The etch step (*O)3Si(OSi(CH3)3) + HF(g) → (*O)3SiF + Si(CH3)3(OH)(g) (HF replacing OSi(CH3)3) on amorphous SiO2 with 2.1 OSiMe3 and 2.1 OH per nm² (at the Si that starts bonded to O at 1.59, O at 1.61, O at 1.65 and O at 1.65 Å, whose 1.59 Å bond breaks, 1.45 nm² cell) was studied in transition-state theory on HSE06-D3(BJ)//r2SCAN+rVV10 with a CCSD(T) cluster correction (remark: r2SCAN+rVV10 missed its lab check on barriers; one patch of a glass that a learned potential made; one site of one small amorphous model), where its log10(r/s⁻¹) for barrier crossing per vacant site from the gas at 1 Torr and 25 °C equals -12.5, its log10(r/s⁻¹) for barrier crossing per vacant site from the gas at 1 Torr and 250 °C equals -6.0, its log10(r/s⁻¹) for barrier crossing per vacant site from the gas at 1 Torr and 600 °C equals -2.5, its log10 of the elementary-step rate constant in s⁻¹ from the adsorbed state at T = 25 °C equals -8.0, its log10 of the elementary-step rate constant in s⁻¹ from the adsorbed state at T = 250 °C equals 0.9 and its log10 of the elementary-step rate constant in s⁻¹ from the adsorbed state at T = 600 °C equals 5.7.

The etch step (*Si)(*SiH)2SiCl + HCl(g) → (*Si)(*SiH)SiCl2 + *SiH2 (HCl breaking the Si-Si chain bond) on Si(110) surface with each topmost Si atom bonded to one H atom (simulation box with 1.25 nm² in-plane area) was studied in transition-state theory on HSE06-D3(BJ)//r2SCAN+rVV10 with a CCSD(T) cluster correction (remark: r2SCAN+rVV10 missed its lab check on barriers), where its log10(r/s⁻¹) for barrier crossing per vacant site from the gas at 1 Torr and 25 °C equals -32.8, its log10(r/s⁻¹) for barrier crossing per vacant site from the gas at 1 Torr and 250 °C equals -17.4, its log10(r/s⁻¹) for barrier crossing per vacant site from the gas at 1 Torr and 600 °C equals -9.1, its log10 of the elementary-step rate constant in s⁻¹ from the adsorbed state at T = 25 °C equals -26.2 and its log10 of the elementary-step rate constant in s⁻¹ from the adsorbed state at T = 250 °C equals -9.8.